At the DFT (LDA) level, the (100) surface of In3Al2As5 in Imm2 (4.2 Å film) (remark: doubtful: it includes the strain energy of another functional's geometry) shows a surface energy of 0.62 J/m².

According to PET-MAD-S 1.6 (machine-learned potential), the (101) face of L10 PdPt (6.8 Å thick layer) has a surface energy of 1.67 J/m².

At the AM05 level, the (11-20) face of ordered AlP0.25As0.5Sb0.25 in R3m, No. 160 (6.1 Å thick layer) (remark: doubtful: it includes the strain energy of another functional's geometry) shows a surface energy of 0.75 J/m².

According to DFT-PBE, the (10-10) face of Ti2NbCN2 in P-3m1, No. 164 (10.6 Å thick layer) has a surface energy of 2.50 J/m².

According to DFT-PBEsol, the (100) face of beta-germanium telluride (12.0 Å thick layer) has a surface energy of 0.22 J/m².

At the DFT-PBE level, the (0001) surface of Ag3Cd in P63/mmc (7.1 Å film) (remark: doubtful: it includes the strain energy of another functional's geometry) shows a surface energy of 0.61 J/m².

At the DFT (LDA) level, the (11-20) face of wurtzite zinc selenide in P63mc, No. 186 (6.0 Å thick layer) shows a surface energy of 0.57 J/m². As measured, ZnSe (F-43m) has a surface energy of 0.6 J/m² ((110) face, fracture energy, fracture experiments).

At the WC level, the (110) face of ordered Ta0.5Nb0.5C in P4/mmm, No. 123 (8.9 Å thick layer) (remark: doubtful: it includes the strain energy of another functional's geometry) shows a surface energy of 1.75 J/m².

At the DFT-PBEsol level, the (110) face of MnP-type nickel monosilicide (4.2 Å thick layer) shows a surface energy of 2.18 J/m².

According to DFT-PBEsol, the (100) face of LaPd2Ge2 in I4/mmm, No. 139 (8.7 Å thick layer) has a surface energy of 1.32 J/m².

According to MACE-MPA-0 (machine-learned potential), the (001) face of face-centered cubic gold (8.3 Å thick layer) has a surface energy of 0.88 J/m². As measured, Au (Fm-3m) has a mean surface energy of 1.41 J/m² (at melting point, in vacuum, zero creep).

According to SevenNet-l3i5 (machine-learned potential), the (11-20) face of CoAgAl4 in R-3m, No. 166 (6.2 Å thick layer) has a surface energy of 1.20 J/m².

According to DFT (LDA), the (010) face of ferroelectric sodium nitrite (8.1 Å thick layer) has a surface energy of 0.54 J/m².

At the DFT-PBEsol level, the (10-10) face of ZnAl2 in P-3m1, No. 164 (7.3 Å thick layer) shows a surface energy of 1.00 J/m².

According to PET-OMat-S (machine-learned potential), the (110) face of full-Heusler MnNi2Sn (8.4 Å thick layer) has a surface energy of 1.28 J/m².

According to PET-OMAD-S (machine-learned potential), the (11-20) surface of HfWN2 in P-6m2 (5.9 Å film) has a surface energy of 2.40 J/m².

At the DFT-r2SCAN level, the (100) surface of BaSi in Cmcm (12.3 Å film) shows a surface energy of 0.90 J/m².

At the DFT (LDA) level, the (010) face of Cd3SeTe2 in Imm2, No. 44 (20.2 Å thick layer) (remark: doubtful: it includes the strain energy of another functional's geometry) shows a surface energy of 0.34 J/m².

At the DFT-PBE level, the (010) face of ordered Ta0.5Nb0.5As0.5P0.5 in Imm2, No. 44 (8.5 Å thick layer) (remark: doubtful: it includes the strain energy of another functional's geometry) shows a surface energy of 2.52 J/m².

At the DFT-PBEsol level, the (100) surface of Ni2GeSi in P21 (9.2 Å film) shows a surface energy of 0.78 J/m².

According to PET-OMAD-S (machine-learned potential), the (110) face of WGeSi in I4mm, No. 107 (9.2 Å thick layer) has a surface energy of 1.93 J/m².

At the PET-MAD-S 1.6 (machine-learned potential) level, the (001) face of Ta2Mo in Fmmm, No. 69 (6.8 Å thick layer) shows a surface energy of 2.66 J/m².

According to DFT-r2SCAN, the (110) face of potassium (K) in Im-3m, No. 229 (7.5 Å thick layer) (remark: doubtful: it includes the strain energy of another functional's geometry) has a surface energy of 0.11 J/m². When K (Im-3m) is measured, the mean surface energy is 0.12 J/m².

According to revPBE, the (11-20) face of ordered In0.2Al0.8Sb in R3m, No. 160 (4.5 Å thick layer) (remark: doubtful: it includes the strain energy of another functional's geometry) has a surface energy of 0.37 J/m².

According to rev-vdW-DF2, the (11-20) surface of NiAs-type VP in P63/mmc (12.4 Å film) (remark: doubtful: it includes the strain energy of another functional's geometry) has a surface energy of 2.28 J/m².

According to DFT-r2SCAN, the (11-20) surface of GaAlNP in R3m (7.0 Å film) (remark: doubtful: it includes the strain energy of another functional's geometry) has a surface energy of 0.50 J/m².

According to DFT (LDA), the (110) face of PbSnTe2 in P4/mmm, No. 123 (12.7 Å thick layer) (remark: doubtful: it includes the strain energy of another functional's geometry) has a surface energy of 0.26 J/m².

At the DFT-PBEsol level, the (010) face of ordered Ge0.5Si0.5O2 in Cc, No. 9 (13.3 Å thick layer) (remark: doubtful: it includes the strain energy of another functional's geometry) shows a surface energy of 1.53 J/m².

At the PET-OMAD-S (machine-learned potential) level, the (11-20) surface of Zn3SeTe2 in P3m1 (8.5 Å film) shows a surface energy of 0.30 J/m².

According to PET-OMat-S+D3(BJ) (machine-learned potential), the (100) surface of Al5NP4 in Imm2 (7.5 Å film) has a surface energy of 1.07 J/m².

According to DFT-PBE, the (11-20) face of FeNiTe2 in P-3m1, No. 164 (7.8 Å thick layer) (remark: doubtful: it includes the strain energy of another functional's geometry) has a surface energy of 0.33 J/m².

According to PET-OMat-S+D3(BJ) (machine-learned potential), the (001) surface of MgTa2O6 in P42/mnm (9.2 Å film) has a surface energy of 2.21 J/m².